First-principles data

[DFT (LDA)] PdPtFe3Mn in Pmm2 (remark: doubtful): volume = 11.9 Å³ per atom
[r2SCAN+SOC] Nb7Ru in Im-3m, +3% uniaxial strain along [001]: density of states within about 0.2 eV of the Fermi level = 1.052 states/eV per atom, energy relative to the unstrained cell = 9.384 meV/atom, uniaxial stress, positive in tension = 6.065 GPa
[r2SCAN+D3(BJ)] H3PO4 in Cm: density = 2.334 g/cm³, mean distance to the nearest neighbour = 1.108 Å, lattice constant a = 5.689 Å, lattice constant b = 6.225 Å, lattice constant c = 4.495 Å, β of the conventional cell = 118.9 °; vs measured: H3PO4 (phase not stated): density = 2.021 g/cm³ (195 K, gas volumetry)
[DFT-r2SCAN] FeCoNi4Zn2C2 in I4/mmm: elastic constant C33 = 478.5 GPa, elastic constant C44 = 91.73 GPa, Poisson's ratio (Hill average) = 0.311, longitudinal speed of sound in a polycrystal = 6.617 km/s, transverse speed of sound in a polycrystal = 3.468 km/s, elastic Debye temperature = 531.2 K